First-principles data

| Crystal | Space group | Functional | Lattice constant a [Å] | Unit-cell parameter c [Å] |
|---|---|---|---|---|
| Hg2ZnSeTe2 | I-4m2 | GGA-PBE | 4.500 | 19.15 |